First-principles data

According to HSE06, an added S atom (bonded to 3 O at 1.48 to 1.61 Å; 1.1 Å into the amorphous In3GaZn2O8 from the interface) at an O vacancy with added S (charge +6; 1.1 Å into the amorphous In3GaZn2O8 from the interface) in a stack of non-crystalline Al2O3 layer over a non-crystalline In3GaZn2O8 underlayer (remark: one small model of the interface; includes a wider rearrangement of the stack; an unsure alignment; atoms move off their sites; the passivant doesn't stay bonded at the defect) has a ground-state IAO charge of S of 1.72 e.
At the HSE06 level, an added S atom (bonded to 1 Si at 2.03 Å; 1.8 Å into the amorphous SiO2 from the Si0.75Ge0.25/SiO2 interface at the channel's lower face) at a Si dangling bond (backed by two Ge and one O) with added S (charge -1; 0.9 Å into the amorphous SiO2 from the Si0.75Ge0.25/SiO2 interface at the channel's lower face) in a stack of HfO2/SiO2 on Si0.75Ge0.25(001) pseudomorphically strained to Si (remark: one small model of the interface; the alloy is an ordered stand-in) shows a ground-state IAO charge of S of -0.66 e.
According to HSE06, an added S atom (bonded to 1 Si at 2.05 Å; 0.6 Å into the amorphous SiO2 from the interface) at a Si dangling bond (backed by three Si, a model of the Pb1 centre) with added S (charge -1; at the interface) in a stack of SiO2-on-silicon system with (001) substrate orientation (remark: one small model of the interface) has a ground-state IAO charge of S of -0.66 e.
According to HSE06 on HSE06+D3(BJ) geometries, an S atom (bonded to 3 Mo at 2.35 to 2.36 Å; 3.2 Å from the defect's centre; 1.5 Å into the monolayer MoS2 from the other interface) at an S vacancy (charge 0; 1.5 Å into the monolayer MoS2 from the interface) in a stack of amorphous HfO2 film on a monolayer of MoS2 (remark: one small model of the interface) has a ground-state IAO charge of S of -0.14 e.